1. ligand exchange Sc(N(CH₃)₂)3 + Si₂H₆ → ScH(N(CH₃)₂)2 + CH₃N(CH₃)SiH₂SiH₃ in the gas phase: ωB97M-V//ωB97X-D3(BJ) transmission coefficient κ (Eckart tunneling, highest TS, 100 °C) 1, transmission coefficient κ (Eckart tunneling, highest TS, 200 °C) 1, transmission coefficient κ (Eckart tunneling, highest TS, 300 °C) 1, transmission coefficient κ (Eckart tunneling, highest TS, 400 °C) 1
2. abstraction reaction SnCl₂ + SiCl₃ → SnCl + SiCl₄ in the gas phase: ωB97M-V//ωB97X-D3(BJ) transmission coefficient κ (Eckart tunneling, highest TS, 100 °C) 1, transmission coefficient κ (Eckart tunneling, highest TS, 200 °C) 1, transmission coefficient κ (Eckart tunneling, highest TS, 300 °C) 1, transmission coefficient κ (Eckart tunneling, highest TS, 400 °C) 1
3. gas-phase conversion of GeClF₃ to GeF₄ via protonolysis by HF with release of HCl: ωB97M-V//ωB97X-D3(BJ) transmission coefficient κ (Eckart tunneling, highest TS, 100 °C) 1.3, transmission coefficient κ (Eckart tunneling, highest TS, 200 °C) 1.2, transmission coefficient κ (Eckart tunneling, highest TS, 300 °C) 1.1, transmission coefficient κ (Eckart tunneling, highest TS, 400 °C) 1.1
4. gas-phase conversion of Ti(OH)₃F to Ti(OH)₄ via protonolysis by H₂O with release of HF: ωB97M-V//ωB97X-D3(BJ) transmission coefficient κ (Eckart tunneling, highest TS, 100 °C) 1, transmission coefficient κ (Eckart tunneling, highest TS, 200 °C) 1, transmission coefficient κ (Eckart tunneling, highest TS, 300 °C) 1, transmission coefficient κ (Eckart tunneling, highest TS, 400 °C) 1
5. gas-phase abstraction SiH(N(CH3)2)3 + NH2 → Si(N(CH3)2)3 + NH3: ωB97M-V//ωB97X-D3(BJ) transmission coefficient κ (Eckart tunneling, highest TS, 100 °C) 1.8, transmission coefficient κ (Eckart tunneling, highest TS, 200 °C) 1.5, transmission coefficient κ (Eckart tunneling, highest TS, 300 °C) 1.3, transmission coefficient κ (Eckart tunneling, highest TS, 400 °C) 1.2
6. gas-phase protolysis Ru(C2H5)Cp(CO)2 + CH3OH → Ru(CH3O)Cp(CO)2 + C2H6: ωB97M-V//ωB97X-D3(BJ) transmission coefficient κ (Eckart tunneling, highest TS, 100 °C) 4.8, transmission coefficient κ (Eckart tunneling, highest TS, 200 °C) 2.4, transmission coefficient κ (Eckart tunneling, highest TS, 300 °C) 1.8, transmission coefficient κ (Eckart tunneling, highest TS, 400 °C) 1.5
7. gas-phase protolysis MoCp2Cl2 + CH3OH → Mo(CH3O)CpCl2 + CpH: ωB97M-V//ωB97X-D3(BJ) triplet-path quantum tunneling correction factor (Eckart method, highest TS, T = 100 °C) 2.8, triplet-path quantum tunneling correction factor (Eckart method, highest TS, T = 200 °C) 1.9, triplet-path quantum tunneling correction factor (Eckart method, highest TS, T = 300 °C) 1.5, triplet-path quantum tunneling correction factor (Eckart method, highest TS, T = 400 °C) 1.4
8. gas-phase conversion of GeCl₂I₂ to GeClI₃ via protonolysis by HI with release of HCl: ωB97M-V//ωB97X-D3(BJ) transmission coefficient κ (Eckart tunneling, highest TS, 100 °C) 1.1, transmission coefficient κ (Eckart tunneling, highest TS, 200 °C) 1.1, transmission coefficient κ (Eckart tunneling, highest TS, 300 °C) 1.1, transmission coefficient κ (Eckart tunneling, highest TS, 400 °C) 1
9. vapor-phase ligand metathesis of MoF₅ with SiH(CH₃)₃ giving MoHF₄ and SiF(CH₃)₃: ωB97M-V//ωB97X-D3(BJ) (ωB97X-V for some structures) transmission coefficient κ (Eckart tunneling, highest TS, 100 °C) 1, transmission coefficient κ (Eckart tunneling, highest TS, 200 °C) 1, transmission coefficient κ (Eckart tunneling, highest TS, 300 °C) 1, transmission coefficient κ (Eckart tunneling, highest TS, 400 °C) 1
10. gas-phase conversion of Ta(CH₃O)₂(NH₂)₃ to Ta(CH₃O)(NH₂)₄ via protonolysis by NH₃ with release of CH₃OH: ωB97M-V//ωB97X-D3(BJ) transmission coefficient κ (Eckart tunneling, highest TS, 100 °C) 1, transmission coefficient κ (Eckart tunneling, highest TS, 200 °C) 1, transmission coefficient κ (Eckart tunneling, highest TS, 300 °C) 1, transmission coefficient κ (Eckart tunneling, highest TS, 400 °C) 1
11. gas-phase CH₃OH activation by RhH(CO)₃ through oxidative addition to yield RhH₂(CH₃O)(CO)₃: ωB97M-V//ωB97X-D3(BJ) transmission coefficient κ (Eckart tunneling, highest TS, 100 °C) 3.1, transmission coefficient κ (Eckart tunneling, highest TS, 200 °C) 1.9, transmission coefficient κ (Eckart tunneling, highest TS, 300 °C) 1.5, transmission coefficient κ (Eckart tunneling, highest TS, 400 °C) 1.4
12. vapor-phase ligand metathesis of GaH₂(CH₃) with SiH₄ giving GaH₃ and SiH₃CH₃: ωB97M-V//ωB97X-D3(BJ) transmission coefficient κ (Eckart tunneling, highest TS, 100 °C) 1.1, transmission coefficient κ (Eckart tunneling, highest TS, 200 °C) 1.1, transmission coefficient κ (Eckart tunneling, highest TS, 300 °C) 1.1, transmission coefficient κ (Eckart tunneling, highest TS, 400 °C) 1
13. the gas-phase abstraction Ir(cod)Cp + CH3 → Ir(cyclo[CH2CH2CHCHCH2CHCHCH])Cp + CH4, cod: 1,5-cyclooctadiene: ωB97M-V//ωB97X-D3(BJ) transmission coefficient κ (Eckart tunneling, highest TS, 100 °C) 6.2, transmission coefficient κ (Eckart tunneling, highest TS, 200 °C) 3, transmission coefficient κ (Eckart tunneling, highest TS, 300 °C) 2.1, transmission coefficient κ (Eckart tunneling, highest TS, 400 °C) 1.7
14. gas-phase conversion of WH(O)F₃ to WH₂(O)F₂ via protonolysis by H₂ with release of HF: ωB97M-V//ωB97X-D3(BJ) (ωB97X-V for some structures) transmission coefficient κ (Eckart tunneling, highest TS, 100 °C) 2, transmission coefficient κ (Eckart tunneling, highest TS, 200 °C) 1.5, transmission coefficient κ (Eckart tunneling, highest TS, 300 °C) 1.3, transmission coefficient κ (Eckart tunneling, highest TS, 400 °C) 1.2
15. vapor-phase GeH₂ insertion into a bond of NbF₅ producing Nb(GeH₂F)F₄: ωB97M-V//ωB97X-D3(BJ) transmission coefficient κ (Eckart tunneling, highest TS, 100 °C) 1, transmission coefficient κ (Eckart tunneling, highest TS, 200 °C) 1, transmission coefficient κ (Eckart tunneling, highest TS, 300 °C) 1, transmission coefficient κ (Eckart tunneling, highest TS, 400 °C) 1
16. the gas-phase reaction Ru(cyclo[CHCHCHCHN])(EtCp) + SiF(OSiH3)3 → Ru(cyclo[CHCHCHCHN])F + Si(OSiH3)3(cyclo[C(CH2CH3)CHCHCHCH]), second reactant: a molecular model of a fluoride; surface modeled: silica: ωB97M-V//ωB97X-D3(BJ) transmission coefficient κ (Eckart tunneling, highest TS, 100 °C) 1, transmission coefficient κ (Eckart tunneling, highest TS, 200 °C) 1, transmission coefficient κ (Eckart tunneling, highest TS, 300 °C) 1, transmission coefficient κ (Eckart tunneling, highest TS, 400 °C) 1
17. vapor-phase ligand metathesis of Sn(CH₃)₄ with GeH₄ giving SnH(CH₃)₃ and GeH₃CH₃: ωB97M-V//ωB97X-D3(BJ) transmission coefficient κ (Eckart tunneling, highest TS, 100 °C) 1.1, transmission coefficient κ (Eckart tunneling, highest TS, 200 °C) 1.1, transmission coefficient κ (Eckart tunneling, highest TS, 300 °C) 1.1, transmission coefficient κ (Eckart tunneling, highest TS, 400 °C) 1
18. gas-phase protolysis Ru(CH3)Cp(CO)2 + HCl → Ru(CH3)Cl(CO)2 + CpH: ωB97M-V//ωB97X-D3(BJ) (ωB97X-V for some structures) transmission coefficient κ (Eckart tunneling, highest TS, 100 °C) 1, transmission coefficient κ (Eckart tunneling, highest TS, 200 °C) 1, transmission coefficient κ (Eckart tunneling, highest TS, 300 °C) 1, transmission coefficient κ (Eckart tunneling, highest TS, 400 °C) 1
19. gas-phase conversion of SiCl₂(OH)₂ to SiCl(OH)₃ via protonolysis by H₂O with release of HCl: ωB97M-V//ωB97X-D3(BJ) transmission coefficient κ (Eckart tunneling, highest TS, 100 °C) 1, transmission coefficient κ (Eckart tunneling, highest TS, 200 °C) 1, transmission coefficient κ (Eckart tunneling, highest TS, 300 °C) 1, transmission coefficient κ (Eckart tunneling, highest TS, 400 °C) 1
20. gas-phase abstraction Ti(N(CH3)2)2Cl2 + NH2 → Ti(CH3NCH2)(N(CH3)2)Cl2 + NH3: ωB97M-V//ωB97X-D3(BJ) transmission coefficient κ (Eckart tunneling, highest TS, 100 °C) 2.4, transmission coefficient κ (Eckart tunneling, highest TS, 200 °C) 1.8, transmission coefficient κ (Eckart tunneling, highest TS, 300 °C) 1.5, transmission coefficient κ (Eckart tunneling, highest TS, 400 °C) 1.3
21. abstraction reaction Hf(CH₃O)₄ + NH₂ → Hf(CH₃O)₃(HCHO) + NH₃ in the gas phase: ωB97M-V//ωB97X-D3(BJ) transmission coefficient κ (Eckart tunneling, highest TS, 100 °C) 1, transmission coefficient κ (Eckart tunneling, highest TS, 200 °C) 1, transmission coefficient κ (Eckart tunneling, highest TS, 300 °C) 1, transmission coefficient κ (Eckart tunneling, highest TS, 400 °C) 1